Compound	Symmetry	System	Theory	Remark	Computed electronic band gap [eV]	measured
NiCo2FeMn	Fmm2, orthorhombic	+2.4% biaxial strain in the (001) plane	r2SCAN meta-GGA	-	0.00	-
NaTaF6	Fm-3m	+3% biaxial strain in the (111) plane, other dimensions held	HSE06 hybrid DFT	-	8.58	-
Cd4AsSe2I	C2, monoclinic	-	B1WC	-	1.29	-
TlNO2 (thallium nitrite)	P3121, trigonal	-	optB88-vdW	-	1.67	-
Ni5Ir7	Pmm2, orthorhombic	-	PBEsol+DMFT	-	0.00	-
GaB2N2As	Fmm2, orthorhombic	-	DD-PBE0	-	1.36	-
C8H26Al2N4	P-1, triclinic	-	rVV10	doubtful: the cell isn't fully relaxed	3.48	-
YScO3	Pnma	-3% uniaxial strain along [001], other dimensions held	HSE12s	-	6.81	YScO3 (amorphous): band gap = 6.0 eV (film)